When the aqueous species Co(C3H5O3)(H2O)5⁺ (octahedral, quartet, ligand bound by 1 carboxyl O, protonated at alcohol O; ligand, in any protonation state: L-lactate) is calculated with B3LYP-D4/C-PCM with 12 explicit outer waters, the average Co–O bond distance for coordinated carboxy groups is 2.027 Å, the mean Co–O(water) bond distance is 2.149 Å, the number of H-bonds donated by the solute to the outer waters is 10 and the hydrogen-bond number N_HB (donor: outer waters, acceptor: solute) is 7.